DFT results

compound & symmetry & method & remark & result \\
\hline
trigonal Bi$_{2}$MnO$_{6}$ & P-31m & HISS & not the ground state & magnetization M 0.56 μ_B/atom \\
Zn4Hf3SnO12 & P-1 & DFT-r2SCAN & - & mean interatomic distance between tin and its 6 nearest neighbouring atoms 2.070 Å \\